Within DFT (r2SCAN), Hf₃N₅Ta (space group Cm) (wavelength: 633, thickness: 10) is found to have a reflectance difference between polarizations at 633 nm of 43 points. Within DFT-PBEsol, Y3AsS2 (space group Immm) (wavelength: 633, thickness: 200) is found to have a reflectance difference between polarizations at 633 nm of 5 points. Within DFT-PBEsol, Li2PtSb (space group F-43m) (wavelength: 633, thickness: 10) is found to have a reflectance difference between polarizations at 633 nm of 0 points, a volume-normalized absorption cross-section of a small spherical particle in water, averaged over λ = 400–700 nm of 21.3 μm² per μm³, a volume-normalized absorption cross-section of a small spherical particle in water, averaged over λ = 700–1350 nm of 13.4 μm² per μm³ and an average interband ε2 from 800 to 2500 nm of 8.1. Pd8Pt11Zn5 (space group P4/mmm) was studied in DFT (r2SCAN), where its reflectance difference between polarizations at 633 nm equals 4 points, its average interband ε2 from 800 to 2500 nm equals 72.7 and its volume-normalized absorption cross-section of a small spherical particle in water, averaged over λ = 400–700 nm equals 16.3 μm² per μm³. Within DFT-PBEsol, MgS₂Zr (space group P4/mmm) (wavelength: 633, thickness: 10) is found to have a reflectance difference between polarizations at 633 nm of 4 points, a volume-normalized absorption cross-section of a small spherical particle in water, averaged over λ = 400–700 nm of 40.6 μm² per μm³, a volume-normalized absorption cross-section of a small spherical particle in water, averaged over λ = 700–1350 nm of 9.3 μm² per μm³ and an average interband ε2 from 800 to 2500 nm of 4.5. Cu₂GaSr (space group R3̄m) (wavelength: 633, thickness: 10) was studied in r2SCAN+rVV10, where its reflectance difference between polarizations at 633 nm equals 31 points. TlWO3 (space group Pm-3m) (wavelength: 633, thickness: 200) was studied in DFT-PBEsol, where its reflectance difference between polarizations at 633 nm equals 0 points. Within DFT (r2SCAN), Li3BaCu2Si2 (space group R-3m) (wavelength: 633, thickness: 10) is found to have a reflectance difference between polarizations at 633 nm of 13 points.